First-principles data

Calculations on Zr(C6H4NO2)(OH)(H2O)5²⁺ (aq) (dodecahedral, singlet, ligand bound by 1 carboxyl O and 1 ring N; ligand, in any protonation state: picolinate) with B3LYP-D4/C-PCM with no outer waters yield a bond distance between the zirconium centre and the carboxyl O donor atom of 2.111 Å, a Zr–N(ring) bond length of 2.422 Å, a Zr–O(hydroxide) bond distance of 1.979 Å, a r_min(Zr–O_water) of 2.281 Å and a longest Zr–O(aqua) distance of 2.357 Å.